r2SCAN on HSE06 geometries run on hafnium oxide (space group Pca2₁), C_O center, charge +1, spin 1/2, on the O site with 4 Hf at a mean 2.18 Å, about C1 symmetry, nucleus: C with 1 O at 1.44 Å and 4 Hf at 2.22 to 2.51 Å, part of the defect and with the most spin (remark: the electron may be partly the host's own; in a test radical the isotropic part was over 25% off the all-electron value) finished: ¹³C isotropic hyperfine parameter a_iso = 115 MHz, dipolar ¹³C hyperfine coupling constant T (A∥ = a_iso + 2T) = 65.2 MHz
LAK on r2SCAN geometries run on non-crystalline InGaZnO₄, Zn atom (bonded to 5 O; 2.66 Å from the defect) at interstitial H (charge +1; as a hydroxyl; nearest metals Ga at 2.5 Å, Zn at 2.5 Å, Zn at 2.7 Å, Ga at 2.8 Å and Ga at 3.0 Å) (remark: such values missed their lab check; a learned potential made the glass; includes a lasting rearrangement of the glass) finished: nuclear quadrupole coupling constant C_Q of ⁶⁷Zn = 16.3 MHz
DD-RSH-CAM run on α-quartz silica, Gd_Si center (remark: a charge may not be stable; this method missed its lab check on levels) finished: ZPL energy for electron capture by the 0 charge state = 7.14 eV, relaxation energy for electron capture in charge state 0 = 1.62 eV, average vibrational quantum for electron capture by a centre of charge 0 = 88 meV, lower limit on the Huang–Rhys factor for electron capture by a center of charge 0 = 18.4, classical barrier for nonradiative electron capture in the 0 charge state = 4.72 eV, PL band maximum ħω_max for radiative capture of a CBM electron in charge state 0 = 5.53 eV
ωB97M-V//ωB97X-D3(BJ) run on gas-phase dissociation SiCl2(NCMe)⁺ → SiCl2⁺ + MeCN, NCMe: acetonitrile (remark: not checked against measurements) finished: dissociation energy at 0 K = 2.55 eV
ωB97X-D3(BJ) run on gaseous LuH2⁻, singlet, anion of: lutetium dihydride finished: zero-point energy correction = 0.181 eV
r2SCAN run on W at the coincidence interface of Ru(0001) with Si-terminated 3C-SiC(111), substituting on the most compressed Ru site, one solute atom per 0.76 nm², matched at 4:3 surface cells, rotated by 30°, SiC strained by 1.4% and 1.4% (remark: not checked against measurements; an idealized interface, with no sites tried inside the SiC) finished: ΔE_seg (bulk Ru substitutional reference, negative = exothermic segregation) = -0.03 eV
ωB97M(2)//PBE0-D3(BJ) run on the gas-phase reaction SiH3(NMe2) + NH3 → SiH2(NH2)(NMe2) + H2 (remark: not checked against measurements; the barrier from the reactants' complex may be much higher) finished: Δ‡H (one step, 298 K, from separated reactants) = 151.7 kJ mol⁻¹
r2SCAN run on In-Zn-O in the amorphous phase (In:Zn at. ratio 2:1), O atom (bonded to 3 In and 1 Zn at 2.05 to 2.24 Å), pristine, quenched model 1 (remark: such values missed their lab check; a learned potential made the glass) finished: NQCC C_Q for ¹⁷O = 3.14 MHz, quadrupole asymmetry parameter η = 0.84
HSE06-D3//r2SCAN+rVV10 run on atomic Cl adsorbed on hydroxylated α-Al2O3(0001), with 15.3 bridging OH per nm², adsorbate density 0.73 nm^-2 (remark: not checked against measurements) finished: adsorption energy (negative if bound) = -0.94 eV, ΔE_ads relative to ½ Cl₂(g) = 0.37 eV
r2SCAN with semicore states run on amorphous multicomponent oxide with In, Ga and Zn cations in a mole ratio of 1:3:6, O atom (bonded to 1 In and 3 Zn at 2.01 to 2.33 Å), pristine, quenched model 4 (remark: such values missed their lab check; a learned potential made the glass) finished: NQCC C_Q for ¹⁷O = 4.47 MHz
r2SCAN-D4//ωB97X-D3(BJ) run on gas-phase dissociative electron attachment e⁻ + C4F10 → n-C3F7 + CF3⁻, parent molecule: decafluorobutane (remark: not checked against measurements) finished: thermochemical threshold at 0 K = 2.01 eV
scalar-relativistic ωB97M-V run on an isolated pair of neutral Tl and Bi atoms, lowest electronic state found, head-on collision, by centre-of-mass energy (remark: not checked against measurements; lacks spin-orbit coupling, which matters here) finished: internuclear separation at closest approach for E = 1 eV = 2.258 Å, internuclear separation at closest approach for E = 3 eV = 2.111 Å, internuclear separation at closest approach for E = 10 eV = 1.869 Å, internuclear separation at closest approach for E = 30 eV = 1.621 Å, internuclear separation at closest approach for E = 100 eV = 1.339 Å
r2SCAN+rVV10//rev-vdW-DF2 run on the reaction SiHCH3* → CH3* + SiH* on Si-terminated TiSi(210) (axes b < c < a) (remark: the same calculation in rev-vdW-DF2 missed its lab check) finished: E_TS − E_IS, with the adsorbed reactant as initial state = 1.43 eV
r2SCAN run on titanium nitride (space group Fm-3m), Fᵢ center, ground-state configuration, F adjacent to 4 Ti and 4 N finished: d_min(F-Ti) = 1.98 Å, d_min(F-N) = 2.12 Å, F offset from the nearest ideal N position = 1.84 Å
rev-vdW-DF2 run on gaseous Hf(C5H5)(NMe2)2Cl, from the crystal with space group P21/c, 4 formula units per primitive cell, hypothetical packing copied from the Ti analogue finished: dipole moment magnitude = 2.97 D, d_avg(Hf–Cl) = 2.397 Å, d_avg(Hf–N) = 2.025 Å, d_avg(Hf–C) = 2.509 Å
PW6B95-D3(BJ)//ωB97X-D3(BJ) run on gas-phase adduct of CoCl₂ with N₂H₄ preceding protonolysis to Co(NH₂NH)Cl and HCl, quartet spin state (remark: not checked against measurements) finished: H(298 K) − ΣH(free reactants, 298 K) = -118.3 kJ mol⁻¹